Task: estimate the optB88-vdW on rev-vdW-DF2 geometries result for an ordered monolayer of the amine C6H7N (R-NH2 → RNH2*, R = phenyl) on bare Pd(111) substrate (Γ = 4.36 molecules nm⁻², 2/cell) (remark: this kind of calculation missed its lab check; r2SCAN+rVV10's magnetism here may be an artefact; such changes were mostly too negative; noisy by about 0.05 eV; not every molecule is bonded to the surface).
Answer: change in work function on coating -1.74 eV

Task: estimate the optB88-vdW on rev-vdW-DF2 geometries result for an ordered monolayer of the phosphonic acid C12H27O3P (R-PO(OH)2 → RPO3H* + H*, R = dodecyl, H* on a surface anion) on bare monoclinic ZrO2(001) (2.48 molecules per nm², 2 per cell) (remark: this kind of calculation missed its lab check; such changes were mostly too negative; the surface may rebuild to a lower form; protons moved, so the layer isn't quite the equation's product; includes a rearrangement of the surface).
Answer: change in work function on coating (the step in the vacuum level, with no band bending) -1.73 eV